When Li3CrO4 [#19] is calculated with r²SCAN+U, the Pugh's ratio B/G is 2.08, the longitudinal wave velocity is 6.42 km/s, the vt is 3.47 km/s, the mean sound speed is 3.88 km/s, the Debye characteristic temperature is 525 K and the minimum phonon thermal conductivity is 1.5 W m-1 K-1.
We ran r2SCAN on NiRh2IrAl4 [#166] and found that its saturation magnetic polarisation Js is 0.13 T and its degree of spin polarisation at the Fermi energy is 17 %.
We ran r2SCAN on La5Si2Te [#140] and found that its mass per unit volume is 6.04 g/cm^3.
When ZrTa5C6 [#12] is calculated with r2SCAN, the stiffness matrix element C44 is 251 GPa, the stiffness matrix element C55 is 254 GPa, the stiffness matrix element C66 is 217 GPa, the stiffness matrix element C15 is -46.6 GPa, the stiffness matrix element C25 is 45.0 GPa and the stiffness matrix element C35 is 2.1 GPa.
We ran r²SCAN+U on Cu6MnO8 [#225] and found that its stiffness matrix element C11 is 204 GPa, its stiffness matrix element C12 is 122 GPa and its stiffness matrix element C44 is 31.1 GPa.
We ran r²SCAN+rVV10 on BaAg2SiTe2Se2 [#42] and found that its splitting of the top two valence bands is 1.15 eV.
We ran r2SCAN on SrPdIn2Si [#107] and found that its closest Pd–Si contact distance is 2.38 angstrom, its closest Pd–In contact distance is 2.74 angstrom and its closest Sr–Si contact distance is 3.32 angstrom.
When Mn2Pd8In [C2/m] is calculated with r2SCAN, the intraband plasma frequency is 3.78 eV, the rms band velocity at the Fermi level is 5.32 ×10⁵ m/s, the interconnect figure of merit ρλ is 20.1 ×10⁻¹⁶ Ω m², the lowest free-carrier plasma energy is 3.26 eV, the Drude plasma energy (maximum over directions) is 4.22 eV and the ρλ product along the best axis is 16.4 ×10⁻¹⁶ Ω m².
We ran r2SCAN on Hf2Pt9Ag [P4/mmm] and found that its bulk modulus B0 is 234 GPa.
When SrMgCu [#12] is calculated with r2SCAN, the Sr 4d projected DOS at the Fermi level (states/eV per Sr atom) is 0.94 and the Cu 3d projected DOS at the Fermi level (states/eV per Cu atom) is 0.074.
We ran r²SCAN+rVV10 on TiAs2Te6 [C2/m] and found that its intensity reflection coefficient at 450 nm is 61 %, its intensity reflection coefficient at 550 nm is 51 %, its intensity reflection coefficient at 633 nm is 48 % and its intensity reflection coefficient at 650 nm is 50 %.
When Y4Sc [#139] is calculated with r2SCAN, the G is 27.0 GPa, the modulus of elasticity is 66.5 GPa, the Poisson's coefficient ν is 0.23, the mass per unit volume is 4.20 g/cm^3, the bulk modulus B is 41.4 GPa and the elastic anisotropy (universal index) is 1.3.
We ran r2SCAN on BaSrGdSbO6 [#2] and found that its mean atomic volume is 14.9 Å3/atom.
When Ti3Se5 [P-1] is calculated with r2SCAN, the Ti 3d projected DOS at the Fermi level (states/eV per Ti atom) is 1.05 and the Se 4p projected DOS at the Fermi level (states/eV per Se atom) is 0.082.
We ran r2SCAN on YZn9Al2 [I41/amd] and found that its intensity reflection coefficient at 450 nm is 73 %, its intensity reflection coefficient at 550 nm is 71 %, its intensity reflection coefficient at 633 nm is 72 % and its intensity reflection coefficient at 650 nm is 71 %.
We ran r2SCAN on LaMgZn17 [#160] and found that its ε2^inter(0.5 eV) is 169, its ε2^inter(0.75 eV) is 104, its ε2^inter(1 eV) is 62, its ε2^inter(1.25 eV) is 51, its ε2^inter(1.5 eV) is 48 and its ε2^inter(2 eV) is 38.
We ran r²SCAN+rVV10 on anti-Th3P4-type Nd4Sb3 and found that its ε1 at 633 nm is 3.5 and its dielectric loss factor ε″ at 633 nm wavelength is 9.7.
We ran r2SCAN on Zr10Si3Sb3 [P-62m] and found that its intraband plasma frequency is 2.58 eV, its rms band velocity at the Fermi level is 3.16 ×10⁵ m/s, its interconnect figure of merit ρλ is 25.8 ×10⁻¹⁶ Ω m², its lowest free-carrier plasma energy is 1.59 eV, its Drude plasma energy (maximum over directions) is 3.86 eV and its ρλ product along the best axis is 13.1 ×10⁻¹⁶ Ω m².
We ran r2SCAN on LiRuIn2 [#225] and found that its CIE 1976 lightness is 78, its CIELAB red-green coordinate a* is 4, its b* value is 2 and its chroma in the CIE L*a*b* colour space is 4.
We ran r2SCAN on Mg3ZrAu2 [#26] and found that its calculated E_gap with SO coupling is 0.00 eV.
We ran r2SCAN on Sr4Zr3TiO12 [P-1] and found that its closest Ti–O contact distance is 1.99 angstrom, its closest Zr–O contact distance is 2.06 angstrom and its closest Sr–O contact distance is 2.51 angstrom.
We ran r2SCAN on HfCu2Al5 [#139] and found that its bulk modulus B0 is 123 GPa.
When HfNb4Mo5 [#123] is calculated with r2SCAN, the ε2^inter(3 eV) is 21 and the ε2^inter(5 eV) is 19.
We ran r2SCAN on Zr2V4Zn3C3 [#15] and found that its mean Bader atomic volume of zirconium is 14.1 Å3, its mean Bader atomic volume of vanadium is 9.9 Å3, its mean Bader atomic volume of zinc is 17.5 Å3 and its mean Bader atomic volume of carbon is 11.5 Å3.